Simulation summary

BN (Fmm2, no. 42), +4.5% (010) biaxial strain, out-of-plane dimension fixed by LDA → lowest zone-centre optic mode frequency (negative when imaginary) 744.5 cm-1